Computed values

crystal	space group	case	theory	remark	result
MoReSe6Ta	-	substitutional Br on the Se site (Br(Se)) (next to 1 Mo and 2 Re) in a sheet, substitution level 1/18	r²SCAN+D3(BJ)	doubtful	ionisation energy 4.5 eV
C3Hf4N3Zr2	Pmm2, no. 25	neutral vacancy on the Hf sublattice (V(Hf)) (site 3 of 4), 24-atom host supercell, chemical potentials taken from the elemental phases	r²SCAN+SOC	-	energy of formation 6.2 eV
fergusonite lutetium niobate	-	substitutional Cd on the Lu site (Cd(Lu)), substitution level 1/4	HLE16	-	calculated maximum gap around the Fermi energy 3.416 eV; calculated gap between the highest occupied and lowest unoccupied levels 0.000 eV
AgBaGe2Mg	I-4m2, no. 119	substitutional Si on the Ge site (Si(Ge)), substitution level 1/10	hybrid DFT (HSE06)	-	density of states within about 0.4 eV of the Fermi energy 0.240 states/eV per atom
AgLa2Zn	Pm, no. 6	-	DFT-PBEsol	-	density of states within about 0.4 eV of the Fermi energy 1.081 states/eV per atom
PbTe3	P4/nmm, no. 129	substitutional P on the Te site (P(Te)) (next to 6 Te), substitution level 1/24	vdW-DF	doubtful	density of states within about 0.4 eV of the Fermi energy 0.419 states/eV per atom
Al3Cu4	R3m, no. 160	(11-20) facet, 5.4 Å thin film	OFR2	-	electron work function 4.3 eV
WRh3	Pmmn	(001) surface, 9.5 Å film	DFT-PBEsol	-	surface energy γ 2.8 J m⁻²
Hf4Zr2GaBi2	Amm2	-	rev-vdW-DF2	doubtful: it includes the strain energy of another functional's geometry	heat of formation -0.4 eV/atom
As4HfPd4TiZr	P1, no. 1	neutral Zr interstitial (Zr(i)), 33-atom supercell	hybrid DFT (HSE06)	-	calculated gap between the highest occupied and lowest unoccupied levels 0.000 eV
scandium(III) telluride	R-3, no. 148	(11-20) facet, 7.0 Å thin film	DFT (r2SCAN)	-	calculated minimum direct band gap 1.354 eV
In2GaNSb2	P3m1	(11-20) surface, 6.2 Å film	r²SCAN+D3(BJ)+SOC	doubtful: it includes the strain energy of another functional's geometry	surface energy γ 0.5 J m⁻²
Al5Cu2Ir2Ni	Amm2, no. 38	(0 1 0) facet, 8.3 Å thin film	hybrid DFT (HSE06)	-	density of states within about 0.2 eV of the Fermi energy 0.293 states/eV per atom
ordered Ge1.5Si2.5C3	P1, no. 1	substitutional S on the C site (S(C)) (site 6 of 6), substitution level 1/12	r²SCAN+SOC	doubtful: it includes the strain energy of another functional's geometry	ΔE_sub 2.3 eV
BaLa2Te4	Cmcm	neutral Te vacancy (next to 2 Ba and 2 La), 28-atom cell	DFT (r2SCAN)	-	avg. 1NN radial relaxation around the defect (+ outward, − inward) 0.266 Å; largest atomic shift in the host crystal 0.333 Å
L12 AlPt3	-	substitutional Na on the Al site (Na(Al)), substitution level 1/8	DFT (r2SCAN)	-	ΔE_sub 2.3 eV
Sn2S3Se	P-1	sheet, 2 layers	SCAN+rVV10	-	ionisation energy 6.8 eV
AcH6Ir	R-3m, no. 166	substitutional Zr on the Ac site (Zr(Ac)), substitution level 1/4	DFT-PBEsol	doubtful	cell spin magnetic moment 0.407 Bohr magnetons; largest atomic spin magnetic moment 0.287 Bohr magnetons
ordered SrS0.25Se0.75	P2/c, no. 13	neutral vacancy on the Sr sublattice (V(Sr)) (next to 2 S and 4 Se), 32-atom supercell	DD-PBE0	-	calculated gap between the highest occupied and lowest unoccupied levels 0.000 eV
AsMg2P3Si2	C2, no. 5	substitutional Bi on the As site (Bi(As)), substitution level 1/8	r²SCAN+D3(BJ)	doubtful: it includes the strain energy of another functional's geometry	ΔE_sub 1.5 eV
Ba2IrO6Zn	Fm-3m, no. 225	substitutional S on the O site (S(O)), 16.7% S doping	optB88-vdW	not the ground state	cell spin magnetic moment 2.994 Bohr magnetons; largest atomic spin magnetic moment 1.312 Bohr magnetons
ZnCdSi2As4	I-4	-	DFT-PBEsol	doubtful	static k value 16
Al3FeSn2Y3	P-62m, no. 189	neutral Y antisite on the Al site (Y(Al)), 27-atom supercell	hybrid DFT (HSE06)	-	density of states within about 0.4 eV of the Fermi energy 0.278 states/eV per atom
cadmium polonide	F-43m, no. 216	(1 1 0) facet, 9.5 Å thin film	DFT (LDA)	-	electron affinity χ 4.4 eV
I2PdSe6	P-1, no. 2	sheet, 4 ML	r²SCAN+D3(BJ)	-	average electron effective mass 2.63 m_0
CHfNbSn	P6_3mc, no. 186	-	MACE-MPA-0 (machine-learned potential)	-	G_VRH 93.24 GPa; Hill-averaged Young's modulus 238.0 GPa; C11 298.1 GPa; C12 129.1 GPa; C13 109.2 GPa; C33 304.4 GPa
CuGePS	R3m	(11-20) surface, 7.5 Å film	HISS	-	electron affinity χ 4.6 eV
Ga4NAs3	Amm2	-	DFT-PBEsol	-	density of states within about 0.4 eV of the Fermi energy 0.152 states/eV per atom
Sc3Zn4Si2	P-62m	-	DFT-PBEsol	-	C33 186.1 GPa; C44 97.94 GPa; ν_H 0.202; polycrystalline longitudinal sound velocity 6.330 km/s; transverse elastic wave velocity in the polycrystal 3.870 km/s; Debye temperature from elastic constants 504.4 K
IMg4Pb8Se11	P-3m1, no. 164	-	DFT (r2SCAN)	-	lattice parameter a 8.351 Å; c-axis length 10.76 Å
Al3InP2Sb2	P3m1, no. 156	neutral vacancy on the Al sublattice (V(Al)) (next to 4 Sb), 32-atom supercell	DFT-PBEsol	doubtful: the moment doesn't fit the electron count, so bands are partly filled on this k-mesh	calculated gap between the highest occupied and lowest unoccupied levels 0.000 eV
CuSb3Ta2	P-4m2, no. 115	-	PET-OMAD-S (machine-learned potential)	-	average volume per atom 19 Å³/atom